Simulation summary

[r2SCAN+rVV10] TiSn3Sb5 in C2/m: theoretical VBM–CBM gap = 0.0 eV
[r2SCAN+rVV10] CuInO(AsO4) in C2/c: formation enthalpy = -1.4 eV/atom
[r2SCAN] LuIrO4 in P2/c: largest atomic magnetic moment = 0.71 μ_B, J_s = 0.00 T, magnitude of the spin polarisation P at the Fermi energy = 0.00 %, energy change from FM to the most stable non-FM ordering = -31 meV per magnetic atom
[r2SCAN] Ga6B in C2/m: magnetic moment per atom = 0.0 μ_B/atom